- amorphous SiO2 with 4.1 OH per nm², those unreacted O-H bonds that were held in place (2 per cell) around the step O-H* + SiMe3(OMe) → O-SiMe2(OMe)* + CH4, 1.5 nm² cell: finite-field PBEsol (remark: not checked against measurements; one small patch, and a learned potential made the glass; each bond is taken as a local mode) sum of the infrared intensities of their stretching vibrations before the step, for light polarized along the surface normal 32 km/mol
- first transition state (TS1) along the pathway by which HF breaks the Sc–N bond of ScCl₂(H₂O)-NHSc(OH)₂(H₂O) (a cluster representing ScN) in water, 3 further explicit waters, etchant at 1 mol/L, a path on which the metal first binds the new group; at this point: Sc-F forms: ωB97M-V/SMD//B3LYP-D4 Sc-N Wiberg bond order (bond to the leaving group) 0.46, intrinsic atomic orbital (IAO) charge on the Sc center 1.17 e, IAO charge on the leaving N -1.00 e, WBI(Sc–F, forming) 0.09
- a-In-Zn-O (cation ratio In:Zn = 2:1), O atom (bonded to 3 In and 1 Zn; 2.77 Å from the defect) at an O vacancy holding one H (charge -1; as H on metal; the missing O was bonded to 2 In and 2 Zn; nearest metals Zn at 2.1 Å, Zn at 2.2 Å, In at 2.5 Å, In at 2.5 Å and In at 3.2 Å): r2SCAN (remark: not checked against measurements; a learned potential made the glass; the structure isn't a minimum in HSE06; it may ionize in a larger cell; metals trap two of the electrons, and in HSE06 such forms are almost never as stable as charge +1; includes a lasting rearrangement of the glass; without the cell's charged background, about 0.2 eV higher per unit of positive charge; with the core hole its sign may differ) O 1s binding energy shift in the initial-state approximation, relative to the O mean in the pristine film -0.05 eV, defect-induced initial-state shift in the O 1s binding energy of the same atom -0.05 eV
- a free-standing (111) film of 5 cation layers cut from non-polar orthorhombic (Pbcn) Hf0.5Zr0.5O2, indexed on a 4.9 × 5.7 × 5.2 Å cell, Hf and Zr in alternate planes, with 2 H2O taken up on each face per 48 Å² cell: one-shot HSE06 on r²SCAN+rVV10 orbitals and geometries (remark: the same calculation in r2SCAN+rVV10 missed its lab check; the bare film is only metastable; it may have no barrier to the lower form; only metastable) binding energy per adsorbed H₂O relative to the pristine film (negative for favorable binding) -1.585 eV